Calculated properties

Calculations on Mo2Sn3Sb [Fmm2] with HSEsol yield a calculated E_g of 0.00 eV. With LDA, we obtain for Mo2Ru3Cu2Rh [Amm2] a density of states within about 0.2 eV of the Fermi energy of 0.721 states/eV per atom. With WC, we obtain for VZnF6 [R-3m, rhombohedral] (remark: doubtful: it includes the strain energy of another functional's geometry) a ΔE_f of -2.25 eV/atom. Calculations on Ni6VTa [Cmmm, orthorhombic] (+3% uniaxial strain along [100]) with HISS yield a calculated E_g of 0.00 eV.